MACE-MPA-0 (machine-learned potential) gives MgHgO2 [R-3m] (+1% uniaxial strain along [1-100]) a strain energy per atom of 0.489 meV/atom and a stress along the uniaxial loading direction (positive for tension) of 1.124 GPa. PET-OMAD-S (machine-learned potential) gives monoclinic RbBe₂F₅ [C2] (strained +6.75% in shear between [001] and [010]) a strain energy per atom of 2.662 meV/atom and a τ of 0.878 GPa. rVV10 predicts that monoclinic As₄Se₃Te₃ [Cm] ((100) biaxial strain, ε_∥ = -3%, ε_⊥ = 0) has a strain energy per atom of 18.00 meV/atom and a mean biaxial stress (tension positive) of -3.851 GPa. GGA-PBEsol predicts that LaAuS2 [P21/m] (+2.4% uniaxial strain along [100]) has a strain energy per atom of 2.214 meV/atom and a stress along the uniaxial loading direction (positive for tension) of 0.972 GPa. PBEsol+D3 predicts that AgAuAl2O4 [P-6m2] (+3% uniaxial strain along [0001], other dimensions held) has a strain energy per atom of 14.93 meV/atom and a stress along the uniaxial loading direction (positive for tension) of 13.97 GPa. MACE-MPA-0 (machine-learned potential) predicts that RuIn3 [P42/mnm] (+2.4% uniaxial strain along [110]) has a strain energy per atom of 4.832 meV/atom and a stress along the uniaxial loading direction (positive for tension) of 2.821 GPa. AM05 gives trigonal NaLiCdO₂ [P3m1] (-3% biaxial strain parallel to (112̄0)) a strain energy per atom of 8.913 meV/atom and a mean biaxial stress (tension positive) of -3.900 GPa. rVV10 predicts that antiperovskite Ti₃InN (-1% biaxial strain parallel to (001)) has a strain energy per atom of -1.412 meV/atom and a mean biaxial stress (tension positive) of 0.115 GPa.